[r²SCAN+rVV10] α-cristobalite SiO2(101) slab bearing 4.9 single silanols (≡Si-OH) per square nanometer of surface, band of the O-H stretch of weakly hydrogen-bonded OH bonded to Si (3 modes per cell) at the reacting site after the step O-SiMe3* + SiCl4 → O-SiCl3* + SiMe3Cl (earlier: SiMe3(NMe2) binds at O-H and loses NMe2 as HNMe2), 1.6 nm² cell (remark: such values missed their lab check in r2SCAN+rVV10; the product may have lower forms): harmonic wavenumber (intensity-weighted mean) = 3760 cm-1, harmonic wavenumber with D in place of H = 2739 cm-1